First-principles data

GFN1-xTB (tight binding) run on GeSi5 (P2/m), at 3 GPa finished: hole eff. mass (directional harmonic avg.) = 0.275 m_e
SevenNet-l3i5 (machine-learned potential) run on FeCoPdNi (Pmmm, no. 47), +1.5% uniaxial deformation along [010] finished: volume per atom = 12.4 Å³ per atom
GGA-PBEsol run on ordered SnS1.25Se0.75 (Cm, no. 8), -1.5% (001) biaxial strain finished: largest Sn–ligand distance in the first coordination shell = 2.697 angstrom, perpendicular strain ε⊥ along the (001) normal = 0.661 %
r²SCAN run on In (I-43d), -3% biaxial strain in the (001) plane, other dimensions held finished: direction-averaged in-plane stress σip (positive for tension) = -3.134 GPa